First-principles data

r2SCAN+rVV10 predicts that SnInNaCl4 [P2_1/m] has an average volume per atom of 30.5 Å³/atom.
r²SCAN predicts that In2RhCo2Sc5 [P4/mbm] has an average volume per atom of 18.8 Å³/atom.
r2SCAN+rVV10 gives Al2LaBa2Sb4 [C2/m] an average volume per atom of 33.0 Å³/atom.
r²SCAN predicts that ZnAg2RbF5 [Immm] has an average volume per atom of 15.2 Å³/atom.